Computed values

According to DFT-r2SCAN, Dy$_{3}$O$_{7}$Re (space group No. 20) has a mass-specific isochoric heat capacity at 298 K of 0.276 J/g·K.

According to DFT-r2SCAN, johachidolite (AlB$_{3}$CaO$_{7}$) has a mass-specific isochoric heat capacity at 298 K of 0.773 J/g·K.

According to r²SCAN+rVV10, As2Te2S (space group R-3m) has a mass-specific isochoric heat capacity at 298 K of 0.276 J/g·K.

According to r²SCAN+rVV10, C$_{2}$H$_{7}$GdO$_{8}$S (space group No. 2) has a mass-specific isochoric heat capacity at 298 K of 0.684 J/g·K.

At the DFT-r2SCAN level, Ga5P3Se3 (space group Pmm2) shows a mass-specific isochoric heat capacity at 298 K of 0.365 J/g·K.

At the DFT-r2SCAN level, ClHYb (space group No. 129) shows a mass-specific isochoric heat capacity at 298 K of 0.254 J/g·K.

According to r²SCAN+rVV10, AsCdInS (space group No. 160) has a mass-specific isochoric heat capacity at 298 K of 0.281 J/g·K.

At the DFT-r2SCAN level, HLiNd$_{2}$O$_{3}$ (space group No. 71) shows a mass-specific isochoric heat capacity at 298 K of 0.368 J/g·K.

According to DFT-r2SCAN, ordered Mg$_{0.5}$Zn$_{0.5}$O (space group No. 166) has a mass-specific isochoric heat capacity at 298 K of 0.651 J/g·K.

According to DFT-r2SCAN, stannite BeCu$_{2}$S$_{4}$Sn has a mass-specific isochoric heat capacity at 298 K of 0.455 J/g·K.

According to DFT-r2SCAN, Ba2CaB2S6 (space group C2/m) has a mass-specific isochoric heat capacity at 298 K of 0.435 J/g·K.

At the r²SCAN+U level, NiO$_{4}$Te (space group No. 74) shows a mass-specific isochoric heat capacity at 298 K of 0.439 J/g·K.

According to r²SCAN+U+rVV10, F$_{12}$MnSb$_{2}$ (space group No. 2) has a mass-specific isochoric heat capacity at 298 K of 0.575 J/g·K.

According to r²SCAN+U, CaNi$_{2}$O$_{6}$Te (space group No. 146) has a mass-specific isochoric heat capacity at 298 K of 0.496 J/g·K.

At the DFT-r2SCAN level, B$_{2}$CdO$_{5}$Sr (space group No. 15) shows a mass-specific isochoric heat capacity at 298 K of 0.489 J/g·K.

At the r²SCAN+U level, F$_{5}$Fe$_{6}$O$_{7}$ (space group No. 5) shows a mass-specific isochoric heat capacity at 298 K of 0.651 J/g·K.